With DD-RSH-CAM, we obtain for KIrSe₂ (potassium iridium selenide) in P3̄m1, No. 164 a calculated Eg (direct) of 2.368 eV.
With DFT-HSE06, we obtain for TaGaB in P21/m a volume of 12.5 Å^3/atom.
With PET-MAD-S 1.6 (machine-learned potential), we obtain for Cs₂Ge₂BrCl₅ in Cm, No. 8 a volume of 31.7 Å^3/atom.
With DFT-r2SCAN, we obtain for ScZrMn₄ intermetallic in F4̄3m, No. 216 (remark: doubtful: the cells may be in different spin or electronic states, so their differences needn't come from the stated change) an average DOS within approximately ±0.2 eV of the Fermi level of 1.041 states/eV per atom, a spin polarization near EF of -69.56 %, a shear modulus (VRH average) of 57.19 GPa, a VRH-averaged elastic modulus E of 138.9 GPa, an elastic tensor component C11 of 147.4 GPa and an elastic tensor component C12 of 47.68 GPa.